Calculated properties

## O_i near the interfaces of HfO2 with a SiO2 interlayer on Si(001), 1.9 Å into the amorphous HfO2 from interface 2, the first interface of SiO2 with HfO2, bonded to 2 Hf + 1 O at charge 0, bonded to 3 Hf at charge -2
TASK results
remark: one site in one model; shallow levels aren't counted
stable charge q for EV ≤ EF ≤ EC of Si: -2 e